First-principles data

Within DFT-r2SCAN, LaPd$_{2}$Al$_{4}$Si (P4/nmm) is found to have an interband ε2 (3 eV) of 13 and an interband ε2 (5 eV) of 7.7. Sr3In9Sn2 (Immm) was studied in DFT-r2SCAN, where its interband ε2 (0.5 eV) equals 112, its interband ε2 (0.75 eV) equals 74, its interband ε2 (1 eV) equals 41, its interband ε2 (1.25 eV) equals 33, its interband ε2 (1.5 eV) equals 28 and its interband ε2 (2 eV) equals 24. Ca$_{2}$Ir$_{12}$P$_{7}$ (P$\bar{3}$) was studied in DFT-r2SCAN, where its interband ε2 (0.5 eV) equals 38, its interband ε2 (0.75 eV) equals 22, its interband ε2 (1 eV) equals 22, its interband ε2 (1.25 eV) equals 25, its interband ε2 (1.5 eV) equals 19 and its interband ε2 (2 eV) equals 18. Pd$_{4}$Cu$_{3}$Au$_{2}$ (C2/m) was studied in DFT-r2SCAN, where its interband ε2 (0.5 eV) equals 45, its interband ε2 (0.75 eV) equals 41, its interband ε2 (1 eV) equals 46, its interband ε2 (1.25 eV) equals 32, its interband ε2 (1.5 eV) equals 24 and its interband ε2 (2 eV) equals 17. Within DFT-r2SCAN, Sc$_{3}$Ru$_{2}$PdIn$_{3}$ (P$\bar{6}$2m) is found to have an interband ε2 (3 eV) of 15 and an interband ε2 (5 eV) of 6.9. Zr$_{6}$TiAs$_{2}$ (P$\bar{6}$2m) was studied in DFT-r2SCAN, where its interband ε2 (0.5 eV) equals 68, its interband ε2 (0.75 eV) equals 65, its interband ε2 (1 eV) equals 53, its interband ε2 (1.25 eV) equals 36, its interband ε2 (1.5 eV) equals 34 and its interband ε2 (2 eV) equals 26. Ca$_{2}$Rh$_{5}$ZnSi$_{2}$ (P4/mbm) was studied in DFT-r2SCAN, where its interband ε2 (3 eV) equals 9.7 and its interband ε2 (5 eV) equals 8.2. NbRhP (P$\bar{6}$2m) was studied in DFT-r2SCAN, where its interband ε2 (0.5 eV) equals 71, its interband ε2 (0.75 eV) equals 41, its interband ε2 (1 eV) equals 43, its interband ε2 (1.25 eV) equals 33, its interband ε2 (1.5 eV) equals 29 and its interband ε2 (2 eV) equals 25. Within DFT-r2SCAN, beta-BaZn$_{2}$As$_{2}$ (I4/mmm) is found to have an interband ε2 (3 eV) of 14 and an interband ε2 (5 eV) of 12. NiPt$_{2}$Se$_{6}$ (C2/m) was studied in r2SCAN+rVV10, where its interband ε2 (3 eV) equals 14 and its interband ε2 (5 eV) equals 4.1. Ba$_{2}$ZnIn (P4/mmm) was studied in DFT-r2SCAN, where its interband ε2 (3 eV) equals 3.7 and its interband ε2 (5 eV) equals 3.4. Within DFT-r2SCAN, U$_{2}$RhC$_{2}$ (I4/mmm) is found to have an interband ε2 (3 eV) of 18 and an interband ε2 (5 eV) of 8.4. Within DFT-r2SCAN, YZr$_{4}$Co$_{5}$ (P4/mmm) is found to have an interband ε2 (3 eV) of 17 and an interband ε2 (5 eV) of 12. Na$_{3}$Pt$_{4}$Ge$_{4}$ (I$\bar{4}$3m) was studied in DFT-r2SCAN, where its interband ε2 (0.5 eV) equals 16, its interband ε2 (0.75 eV) equals 22, its interband ε2 (1 eV) equals 18, its interband ε2 (1.25 eV) equals 27, its interband ε2 (1.5 eV) equals 24 and its interband ε2 (2 eV) equals 12. AgAu$_{8}$Ge$_{2}$ (C2/m) was studied in DFT-r2SCAN, where its interband ε2 (3 eV) equals 8.2 and its interband ε2 (5 eV) equals 5.4. Within DFT-r2SCAN, VNi$_{4}$Ga (C2/m) is found to have an interband ε2 (3 eV) of 16 and an interband ε2 (5 eV) of 6.6. Within DFT-r2SCAN, Y2Cu4ZnGe3 (P-4m2) is found to have an interband ε2 (0.5 eV) of 77, an interband ε2 (0.75 eV) of 42, an interband ε2 (1 eV) of 26, an interband ε2 (1.25 eV) of 18, an interband ε2 (1.5 eV) of 14 and an interband ε2 (2 eV) of 12. BaZn$_{3}$ (Pmmn) was studied in DFT-r2SCAN, where its interband ε2 (0.5 eV) equals 70, its interband ε2 (0.75 eV) equals 41, its interband ε2 (1 eV) equals 27, its interband ε2 (1.25 eV) equals 21, its interband ε2 (1.5 eV) equals 15 and its interband ε2 (2 eV) equals 11. Within DFT-r2SCAN, MgAg$_{3}$Ga$_{7}$ (P3m1) is found to have an interband ε2 (0.5 eV) of 248, an interband ε2 (0.75 eV) of 127, an interband ε2 (1 eV) of 63, an interband ε2 (1.25 eV) of 41, an interband ε2 (1.5 eV) of 32 and an interband ε2 (2 eV) of 23. Within DFT-r2SCAN, ScPt$_{4}$ZnGa$_{2}$ (P4/mmm) is found to have an interband ε2 (3 eV) of 13 and an interband ε2 (5 eV) of 8.6. Within DFT-r2SCAN, MnPd$_{2}$Pt$_{5}$ (I4/mmm) is found to have an interband ε2 (0.5 eV) of 133, an interband ε2 (0.75 eV) of 70, an interband ε2 (1 eV) of 53, an interband ε2 (1.25 eV) of 48, an interband ε2 (1.5 eV) of 37 and an interband ε2 (2 eV) of 27. SrZn$_{2}$GaAl (I4mm) was studied in DFT-r2SCAN, where its interband ε2 (3 eV) equals 18 and its interband ε2 (5 eV) equals 4.3. Within DFT-r2SCAN, Ti$_{3}$Si (Pm$\bar{3}$m) is found to have an interband ε2 (3 eV) of 13 and an interband ε2 (5 eV) of 12. Ca$_{2}$PtGe$_{2}$Si (Fmmm) was studied in DFT-r2SCAN, where its interband ε2 (3 eV) equals 12 and its interband ε2 (5 eV) equals 6.2.